Crystal	Space group	Theory	Magnetic moment [μ_B/atom]
Ca2PdGa7	P-4m2	r2SCAN	0.00
CeTh3O8	R-3m	r2SCAN+rVV10	0.00
ZrCu4Si2	P42/mnm	revTPSS	0.00
LaMg4O(BO3)3	Cm	r2SCAN	0.00